DFT results

We ran r2SCAN+U on Ca2FeHg2O5 in No. 12 and found that its D_calc is 6.53 g/cm3 and its E_hull (compound itself excluded from the hull) is 34 meV/atom.
We ran r2SCAN meta-GGA on CsSc2Se6 in Immm and found that its D_calc is 4.53 g/cm3, its E_hull (compound itself excluded from the hull) is 126 meV/atom, its E_coh per atom is 3.93 eV per atom and its total density of states (TDOS) at EF is 0.37 per eV per atom.
We ran r2SCAN+rVV10 on KNbSe2 in No. 194 and found that its D_calc is 5.32 g/cm3, its E_hull (compound itself excluded from the hull) is 6 meV/atom and its E_coh per atom is 4.46 eV per atom.
In the lab, La4O4Se3 (Amm2) shows a density of 6.18 g/cm³ (X-ray density). We ran r2SCAN+rVV10 on La4O4Se3 in No. 44 (no spin) and found that its D_calc is 6.15 g/cm3 and its E_coh per atom is 6.46 eV per atom.
When NbTcO4 in C2/m is calculated with r2SCAN meta-GGA, the D_calc is 6.25 g/cm3, the E_hull (compound itself excluded from the hull) is 82 meV/atom, the E_coh per atom is 6.24 eV per atom and the total density of states (TDOS) at EF is 0.39 per eV per atom.
When wolframite-type MnO4Re is calculated with r2SCAN+U, the D_calc is 7.41 g/cm3, the E_hull (compound itself excluded from the hull) is 13 meV/atom and the total density of states (TDOS) at EF is 0.31 per eV per atom.
When KLiTe in F-43m is calculated with r2SCAN meta-GGA, the D_calc is 3.27 g/cm3, the E_hull (compound itself excluded from the hull) is 187 meV/atom and the E_coh per atom is 2.65 eV per atom.
We ran DFT (PBE) on BiSc3 in No. 221 and found that its D_calc is 5.95 g/cm3, its E_hull (compound itself excluded from the hull) is 99 meV/atom, its E_coh per atom is 4.04 eV per atom and its total density of states (TDOS) at EF is 1.19 per eV per atom.
When F30Hf5MgV4 in No. 148 is calculated with r2SCAN+U, the D_calc is 4.45 g/cm3 and the E_hull (compound itself excluded from the hull) is 0 meV/atom.
When B4LaNi4Sc in No. 5 is calculated with DFT (PBE), the D_calc is 6.23 g/cm3, the E_hull (compound itself excluded from the hull) is 83 meV/atom, the E_coh per atom is 5.71 eV per atom and the total density of states (TDOS) at EF is 0.55 per eV per atom.
In the lab, ITl (Cmcm) shows a cohesive energy of 425 kJ/mol (heats of formation). In the lab, ITl (β) shows a density of 7.3 g/cm³. We ran r2SCAN+rVV10 on NaCl-type ITl and found that its D_calc is 6.55 g/cm3, its E_hull (compound itself excluded from the hull) is 20 meV/atom and its E_coh per atom is 2.61 eV per atom.
When COSc2 in No. 166 is calculated with r2SCAN+rVV10, the D_calc is 4.12 g/cm3 and the E_coh per atom is 6.92 eV per atom.
When ordered Hf0.25Zr0.75IrSb in No. 215 is calculated with r2SCAN meta-GGA, the D_calc is 11.22 g/cm3, the E_hull (compound itself excluded from the hull) is 0 meV/atom and the E_coh per atom is 6.27 eV per atom.
We ran r2SCAN+rVV10 on S2Te in No. 5 and found that its D_calc is 3.94 g/cm3, its E_hull (compound itself excluded from the hull) is 53 meV/atom and its E_coh per atom is 2.83 eV per atom.
Experimentally, Fe2O13V4 (phase not stated) has a density of 3.12 g/cm³ (crystalline phase). We ran r2SCAN+U on Fe2O13V4 in No. 12 and found that its D_calc is 2.14 g/cm3.
We ran r2SCAN+rVV10 on O3-type CrKO2 and found that its D_calc is 4.33 g/cm3, its E_hull (compound itself excluded from the hull) is -70 meV/atom and its E_coh per atom is 4.80 eV per atom.
We ran r2SCAN+D4 on GeH4 in No. 44 and found that its D_calc is 2.21 g/cm3 and its E_hull (compound itself excluded from the hull) is 226 meV/atom.
We ran r2SCAN+rVV10 on CoCsO2 in No. 122 and found that its D_calc is 5.39 g/cm3, its E_hull (compound itself excluded from the hull) is 27 meV/atom and its E_coh per atom is 4.33 eV per atom.
We ran r2SCAN meta-GGA on O4RuTi in No. 109 and found that its D_calc is 5.59 g/cm3, its E_hull (compound itself excluded from the hull) is 44 meV/atom, its E_coh per atom is 5.94 eV per atom and its total density of states (TDOS) at EF is 0.08 per eV per atom.
We ran r2SCAN meta-GGA on CaCu2NaP2 in No. 194 and found that its D_calc is 3.74 g/cm3, its E_hull (compound itself excluded from the hull) is 19 meV/atom, its E_coh per atom is 3.64 eV per atom and its total density of states (TDOS) at EF is 0.19 per eV per atom.
When KBaTl4 in P-6m2 is calculated with r2SCAN meta-GGA, the D_calc is 8.07 g/cm3, the E_coh per atom is 2.19 eV per atom and the total density of states (TDOS) at EF is 0.61 per eV per atom.
When C2F2Lu3Tb in No. 160 is calculated with r2SCAN meta-GGA, the D_calc is 9.19 g/cm3 and the total density of states (TDOS) at EF is 0.212 per eV per atom.
When AlAs2K2Li in No. 72 is calculated with r2SCAN meta-GGA, the D_calc is 2.92 g/cm3 and the E_coh per atom is 2.91 eV per atom.
We ran r2SCAN meta-GGA on Al5RuY3 in No. 189 and found that its D_calc is 4.52 g/cm3, its E_coh per atom is 4.65 eV per atom and its total density of states (TDOS) at EF is 0.479 per eV per atom.
When Hf2VCo in Fm-3m is calculated with r2SCAN meta-GGA, the D_calc is 11.24 g/cm3, the E_hull (compound itself excluded from the hull) is 58 meV/atom, the E_coh per atom is 5.68 eV per atom and the total density of states (TDOS) at EF is 0.46 per eV per atom.
When Cs4S13Tc6 in No. 15 is calculated with r2SCAN+rVV10, the D_calc is 4.48 g/cm3, the E_hull (compound itself excluded from the hull) is -39 meV/atom and the E_coh per atom is 4.60 eV per atom.
When Fe2LaO6Sr in No. 148 is calculated with r2SCAN meta-GGA, the D_calc is 6.18 g/cm3, the E_hull (compound itself excluded from the hull) is -4 meV/atom and the E_coh per atom is 5.76 eV per atom.
We ran PBE+U on FeMoO7V in No. 2 and found that its D_calc is 3.49 g/cm3.
When Li10Fe9O19 in P-1 is calculated with r2SCAN+U, the D_calc is 4.29 g/cm3 and the E_hull (compound itself excluded from the hull) is 8 meV/atom.
We ran r2SCAN meta-GGA on LaMg3P3 in P-31m and found that its D_calc is 3.03 g/cm3, its E_hull (compound itself excluded from the hull) is 55 meV/atom and its E_coh per atom is 3.80 eV per atom.
When CrO8V7 in No. 12 is calculated with r2SCAN+U, the D_calc is 5.52 g/cm3 and the E_hull (compound itself excluded from the hull) is 66 meV/atom.
When Ba2MnO6Sb in No. 139 is calculated with r2SCAN+U, the D_calc is 6.74 g/cm3.